{"compound": "chalcopyrite AgAlTe2", "method": "HSE06+D3", "enthalpy of formation [eV atom⁻¹]": -0.39}
{"compound": "Au7Al16As", "space_group": "Fm-3m", "method": "DFT (r2SCAN)", "enthalpy of formation [eV atom⁻¹]": -0.43}
{"compound": "Li13Zn11N12", "space_group": "Pmm2", "method": "DFT (r2SCAN)", "enthalpy of formation [eV atom⁻¹]": -0.38}
{"compound": "SrLaBiTe", "space_group": "P4/mmm", "method": "r2SCAN+rVV10", "enthalpy of formation [eV atom⁻¹]": -1.63}
{"compound": "Ru5ZnAl7", "space_group": "Cmmm", "method": "DFT (r2SCAN)", "enthalpy of formation [eV atom⁻¹]": -0.66}
{"compound": "AcCoAl", "space_group": "C2/m", "method": "DFT (r2SCAN)", "enthalpy of formation [eV atom⁻¹]": -0.19}
{"compound": "Mg4Cd4Zn7GeSe16", "space_group": "I-4", "method": "HSEsol", "enthalpy of formation [eV atom⁻¹]": -0.88}
{"compound": "Sr3Ga3Sn2TaO14", "space_group": "P321", "method": "hybrid DFT (HSE06)", "enthalpy of formation [eV atom⁻¹]": -2.31}
{"compound": "BaCaYRu4Si4", "space_group": "Cmmm", "method": "DFT (r2SCAN)", "enthalpy of formation [eV atom⁻¹]": -0.79}
{"compound": "GaSiAsSe", "space_group": "P-6m2", "method": "HSE06+D3", "enthalpy of formation [eV atom⁻¹]": -0.36}
{"compound": "V3Mn5Si16", "space_group": "I4/mmm", "method": "DFT (r2SCAN)", "enthalpy of formation [eV atom⁻¹]": -0.29}
{"compound": "Ti2ZnSb3", "space_group": "P-4m2", "method": "DFT (r2SCAN)", "enthalpy of formation [eV atom⁻¹]": -0.37}
{"compound": "CrV5F24", "space_group": "P-1", "method": "r2SCAN+rVV10", "enthalpy of formation [eV atom⁻¹]": -3.06}
{"compound": "3R-AgNiO2", "space_group": "R-3m", "method": "DFT-PBEsol", "enthalpy of formation [eV atom⁻¹]": -0.62}
{"compound": "CdBeS2", "space_group": "Pca2_1", "method": "r2SCAN+rVV10", "enthalpy of formation [eV atom⁻¹]": -0.98}
{"compound": "Sr6Hf4Ti5O24", "space_group": "Cm", "method": "DFT (r2SCAN)", "enthalpy of formation [eV atom⁻¹]": -3.53}
{"compound": "Lu2SCl4", "space_group": "C2/c", "method": "DFT (r2SCAN)", "enthalpy of formation [eV atom⁻¹]": -2.49}
{"compound": "CuInPb2", "space_group": "Ccce", "method": "DFT (r2SCAN)", "enthalpy of formation [eV atom⁻¹]": 0.04}
{"compound": "Ca5Sn2As6", "space_group": "C2/m", "method": "DFT (r2SCAN)", "enthalpy of formation [eV atom⁻¹]": -0.96}
{"compound": "Cs3K3Ba4Ta2O12", "space_group": "C2/m", "method": "r2SCAN+rVV10", "enthalpy of formation [eV atom⁻¹]": -2.58}
{"compound": "Ta2W17Ir", "space_group": "P4/nmm", "method": "DFT (r2SCAN)", "enthalpy of formation [eV atom⁻¹]": -0.06}
{"compound": "ordered In0.25Ga0.75Te", "space_group": "I422", "method": "r2SCAN+rVV10", "enthalpy of formation [eV atom⁻¹]": -0.29}
{"compound": "ScTi4N4", "space_group": "C2/m", "method": "DFT (r2SCAN)", "enthalpy of formation [eV atom⁻¹]": -1.83}
{"compound": "KNbO2", "space_group": "P63/mmc", "method": "DFT (r2SCAN)", "enthalpy of formation [eV atom⁻¹]": -2.33}
{"compound": "KVN2", "space_group": "C2/c", "method": "r2SCAN+rVV10", "enthalpy of formation [eV atom⁻¹]": -0.96}
{"compound": "Ti2MnFe3Ge2", "space_group": "P-4m2", "method": "DFT (r2SCAN)", "enthalpy of formation [eV atom⁻¹]": -0.24}
{"compound": "LaAc4Mg2AlSi2N10", "space_group": "P2_1/m", "method": "r2SCAN+rVV10", "enthalpy of formation [eV atom⁻¹]": -1.46}
{"compound": "CaCu2O4", "space_group": "I4_1/a", "method": "r2SCAN+U+rVV10", "enthalpy of formation [eV atom⁻¹]": -1.49}
{"compound": "Ir4Zn2Al3", "space_group": "I4/mmm", "method": "DFT (r2SCAN)", "enthalpy of formation [eV atom⁻¹]": -0.80}
{"compound": "Sr3Ca2Pb3", "space_group": "P6_3/mcm", "method": "DFT (r2SCAN)", "enthalpy of formation [eV atom⁻¹]": -0.67}
{"compound": "Co3NiRh4Ga8", "space_group": "Pm-3m", "method": "DFT (r2SCAN)", "enthalpy of formation [eV atom⁻¹]": -0.46}
{"compound": "ordered WTe1.5Se0.5", "space_group": "P6_3/mmc", "method": "r2SCAN+rVV10", "enthalpy of formation [eV atom⁻¹]": -0.20}